## amorphous Ga-Zn mixed oxide with a molar Ga-to-Zn ratio of 1:1, O atom (bonded to 1 Ga and 3 Zn; 3.27 Å from the defect) at an O vacancy (charge 0; the missing O was bonded to 1 Ga and 2 Zn; nearest metals Zn at 1.4 Å, Ga at 1.7 Å, Zn at 1.9 Å, Ga at 3.1 Å and Ga at 3.4 Å)
LAK on r²SCAN geometries results
remark: such values missed their lab check; a learned potential made the glass
C_Q(¹⁷O): 1.52 MHz

## RhCl(CO)₂ adsorbed on the Rh(100) surface
detailed balance with unit sticking on optB88-vdW//rev-vdW-DF2 results
remark: the same calculation in rev-vdW-DF2 missed its lab check on binding energies; some starts fell apart, so it may be short-lived
log10(kd/s⁻¹) for desorption at 200 °C: -24.1
log10(kd/s⁻¹) for desorption at 300 °C: -16.9
log10(kd/s⁻¹) for desorption at 400 °C: -11.8

## am-InGaZnO₄, Zn atom (bonded to 4 O; 3.68 Å from the defect) at interstitial H (charge -1; as a hydroxyl; nearest metals Ga at 2.6 Å, Ga at 2.7 Å, In at 2.9 Å, Ga at 3.0 Å and Ga at 3.4 Å)
HSE06 on r²SCAN geometries results
remark: such values missed their lab check; a learned potential made the glass; metals trap two of the electrons, and in HSE06 such forms are almost never as stable as charge +1; includes a lasting rearrangement of the glass
C_Q(⁶⁷Zn): -11.1 MHz

## Al [Fm-3m], free-standing 0.69 nm thick (111) film, 3 atomic layers, 300 K, current along [1-21]
PBEsol on rescaled r²SCAN geometries results
remark: not checked against measurements
ballistic electrical conductance per unit width with a rigid -0.1 eV shift of the Fermi level: 11.6 G₀/nm

## amorphous MgSiO3, reaction Si-O + H2 → Si-H + H-O of one molecule with one Si-O bond, at one 1.73 Å bond picked as typical, with the attacked Si bonded to 4 O, and the leaving O to 2 Si and 1 Mg at angles of 94° and 158° to the bond
r²SCAN+rVV10 results
remark: barely checked against measurements; a learned potential made the glass; other bonds change too; probably about 0.2 eV too low, to judge by coupled cluster on molecules; the search is unsure in glasses with a metal; a higher saddle may lie on the way
energy of the activated complex relative to the free gas and the bare glass: 2.59 eV
activation energy relative to the molecule's lowest-energy state next to the bond: 1.55 eV

## AlH₃ adsorbed on the Pt(111) surface
detailed balance with unit sticking on rev-vdW-DF2 results
remark: this method missed its lab check on binding energies
log10(kd/s⁻¹) for desorption at 200 °C: -20.7
log10(kd/s⁻¹) for desorption at 300 °C: -14.3
log10(kd/s⁻¹) for desorption at 400 °C: -9.8

## α-Al₂O₃ [R-3c], point defect Feᵢ, charge +1, 3 unpaired electrons, no free-carrier scattering, 1e20 defects/cm³, averaged over directions
r²SCAN + T-matrix and Boltzmann transport results
remark: this method missed its lab check on dopants that give free carriers; the defect's scattering is probably a little low; leaves out scattering by the defect's spin or reorientation
drop in κ_lat at T = 300 K: 29 %
additional thermal resistivity at 300 K: 10 m K/kW

## am-Ga₂O₃, O atom (bonded to 3 Ga at 1.84 to 2.00 Å) (the highest in coupling of 3 such), defect-free, quenched sample 6
HSE06 on r²SCAN geometries results
remark: such values missed their lab check; a learned potential made the glass
C_Q(¹⁷O): 6.32 MHz

## clean Ta(110), ordered monolayer of the sulfonic acid C4H10O3S (R-SO3H → RSO3* + ½ H2, R = butyl), 3.72 molecules per nm², 2 per cell
rev-vdW-DF2 results
remark: this kind of calculation missed its lab check; such tilts were far too large
mean polar angle of the tail axes w.r.t. the surface normal: 61 degrees

## gaseous ZrI, name: zirconium monoiodide
binary-encounter-Bethe (BEB) theory on G0W0 levels//ωB97X-D3(BJ) results
remark: not checked against measurements; a ground state's spin is unsure
maximum of the total ionization cross section σ_ion(E) for electron collisions: 13.4 Å²
peak position of the electron-impact ionization cross section: 48 eV

## solid C8H18Ge2 (SMILES [CH3][Ge]([CH3])([CH3])[C]#[C][Ge]([CH3])([CH3])[CH3]), molecular crystal, space group P21/c, 2 formula units per primitive cell, hypothetical packing copied from the Si analogue
PBE0-D4//rev-vdW-DF2 results
remark: the same calculation in rev-vdW-DF2 missed its lab check on differences between like compounds; melting and decomposition are ignored; a very soft mode may overstate the entropy and pressure
log10 of the vapor pressure in Pa at -50 °C: -1.3

## amorphous Ga-Zn mixed oxide with a molar Ga-to-Zn ratio of 5:1, O atom (bonded to 3 Ga; to 3 Ga and 1 Zn without the defect; 2.89 Å from the defect) at an O vacancy (charge 0; the missing O was bonded to 3 Ga; nearest metals Ga at 1.6 Å, Ga at 1.7 Å, Ga at 2.1 Å, Zn at 2.8 Å and Ga at 3.0 Å)
r2SCAN meta-GGA results
remark: such values missed their lab check; a learned potential made the glass
C_Q(¹⁷O): 4.44 MHz
EFG asymmetry parameter η: 0.52

## polar Pca2_1 Hf₀.₅Zr₀.₅O₂(001) slab between the (110) faces of two tungsten electrodes shorted together, 8 cation planes thick, ordered alloy, bcc W strained to fit the film, abrupt single-domain model, polarization counted from cubic fluorite, with 1/2 O removed and 1/2 N added for each outermost cation at its top interface
r²SCAN+rVV10 results
remark: not checked against measurements; such voltages were far off in lab checks, mostly with the wrong sign
built-in bias Vbi (TE minus BE electron barrier, D = 0): -0.33 V

## luzonite Ga₀.₇₅Al₀.₂₅As [P-43m], point defect Mo_{Ga}, an ordered alloy
DD-RSH-CAM results
ZPL (e⁻ capture at q = +1): 1.05 eV
reorganization energy for electron capture by the q = +1 defect: 0.21 eV
mean phonon energy ħω for electron capture at q = +1: 23 meV
Huang–Rhys factor (lower bound) for electron capture in the +1 charge state: 9.1
classical activation energy for non-radiative electron capture by a centre of charge +1: 0.87 eV
luminescence peak if a centre of charge +1 captures an electron radiatively: 0.85 eV

## Si, (Se_{Si}–Sn_{Si}) defect complex, charge +1, spin 1/2, about C3v symmetry, nucleus: Si with 4 Si at 2.35 to 2.36 Å, 3.7 Å from the atom with the most spin, mean of 6 alike
r²SCAN on HSE06 geometries results
remark: probably depends on the cell's size; the isotropic part lacks core polarization
²⁹Si isotropic hyperfine coupling constant: -13.6 MHz
A_dip(²⁹Si) (A∥ = A_iso + 2A_dip): -0.80 MHz

## alpha-quartz SiO₂, (S_{O}–Oᵢ) defect complex, charge -1, spin 1/2, about C1 symmetry, nucleus: Si with 4 O at 1.59 to 1.64 Å, 2.89 Å from the atom with the most spin
DD-PBE0 on HSE06 geometries results
remark: this charge is never the stable one; the isotropic part lacks core polarization
²⁹Si isotropic hyperfine coupling constant: 14.1 MHz
A_dip(²⁹Si) (A∥ = A_iso + 2A_dip): -0.32 MHz